First-principles data

GaSb [I-4m2] by r2SCAN+rVV10 (remark: doubtful: it includes the strain energy of another functional's geometry) => E_f 0.1 eV per atom; vs observed: GaSb (zincblende, F-43m): formation enthalpy = -44 kJ/mol (298 K)
Y₂SbTe [#123] by TM (remark: doubtful: it includes the strain energy of another functional's geometry) => E_f -1.4 eV per atom
AgSbH₅F [#107] by SevenNet-0 (machine-learned potential) => E_f -0.1 eV per atom
RbScTe₂ [#166] by PET-OMat-S (machine-learned potential) => E_f -1.2 eV per atom
Y₂Pd₆Sb₃ [#189] by r2SCAN-L (remark: doubtful: it includes the strain energy of another functional's geometry) => E_f -0.7 eV per atom
Zr₂PtGa₂ [#127] by DFT-LDA (remark: doubtful: it includes the strain energy of another functional's geometry) => E_f -0.9 eV per atom
Pd₃V₂S₈ [#164], nanosheet, 1 layer by vdW-DF (remark: doubtful: it includes the strain energy of another functional's geometry) => E_f -0.6 eV per atom
ordered Hf₀.₂₅Zr₀.₅Ti₀.₂₅O₂ [#21] by DFT-LDA (remark: doubtful: it includes the strain energy of another functional's geometry) => E_f -3.7 eV per atom
BaMg₅Au₂ [#71] by DFT-LDA (remark: doubtful: it includes the strain energy of another functional's geometry) => E_f -0.4 eV per atom
VTaNbC₃ [#107] by DFT (PBEsol) => E_f -0.6 eV per atom
Ru₂AuAl₃ [#123] by r2SCAN meta-GGA => E_f -0.7 eV per atom
Y₂VAsO₈ [#119] by DFT-LDA => E_f -3.0 eV per atom
Hf2TiIr2PdZnIn2 [Amm2] by PET-MAD-S 1.6 (machine-learned potential) => E_f -0.7 eV per atom
CaAs [#189] by r2SCAN meta-GGA => E_f -1.3 eV per atom
SrPtGa [#187] by PET-OMAD-S (machine-learned potential) => E_f -0.8 eV per atom
CaMg₂Tl₄Al₂ [#12] by DFT (PBEsol) => E_f 0.0 eV per atom
Lu₈C₃N [#166] by BEEF-vdW (remark: doubtful: it includes the strain energy of another functional's geometry) => E_f -0.6 eV per atom
TiNb3Si2 [Fmm2] by HSE06 hybrid DFT (remark: doubtful: it includes the strain energy of another functional's geometry) => E_f -0.7 eV per atom
NaTaOCl4 [C2/m] by rev-vdW-DF2 => E_f -1.9 eV per atom
chalcopyrite silver aluminum disulfide [#122] by r2SCAN meta-GGA => E_f -0.9 eV per atom
MgTiN₂ [#166] by OFR2 (remark: doubtful: it includes the strain energy of another functional's geometry) => E_f -1.6 eV per atom
Ba₄Au₃ [#12] by DFT (PBEsol) => E_f -0.6 eV per atom
Ca₂CdAsSb [#36] by r2SCAN meta-GGA => E_f -1.0 eV per atom
Sc₄GeAs₂Se [#10] by r2SCAN+SOC (remark: doubtful: it includes the strain energy of another functional's geometry) => E_f -1.5 eV per atom
NaLiTiF6 [P312] by HSE06 hybrid DFT => E_f -3.4 eV per atom
ordered MgSe₀.₅Te₀.₅ [#122] by HSE06 hybrid DFT => E_f -1.2 eV per atom
Y₂Ni₂Ga [#71] by mBEEF (remark: doubtful: it includes the strain energy of another functional's geometry) => E_f -0.6 eV per atom
Ca2La2Ir8As7P [I4mm] by r2SCAN meta-GGA => E_f -0.8 eV per atom
CsRb3Br4F4 [Amm2] by DFT (PBEsol) => E_f -1.9 eV per atom
Mg4La2PtAg [Amm2] by HSE06 hybrid DFT (remark: doubtful: it includes the strain energy of another functional's geometry) => E_f -0.5 eV per atom
SnSSe [#12] by r2SCAN+D3(BJ) => E_f -0.5 eV per atom
ordered Hf₀.₅Zr₀.₂₅Ti₀.₂₅PtS₄ [#12] by optB88-vdW (remark: doubtful: it includes the strain energy of another functional's geometry) => E_f -1.0 eV per atom